Simulation summary

DFT (r2SCAN) predicts that Ca4Ga2N [I4_1/amd] has a density of 3.24 g/cm^3, an E_compound − E_competing phases of 5 meV per atom, a cohesive energy per atom of 3.38 eV/atom and a density of states at the Fermi level of 0.29 per eV per atom.
r2SCAN+rVV10 gives C6O3N6 [P6_3/m] a G of 4 GPa and a Young's modulus of 11 GPa.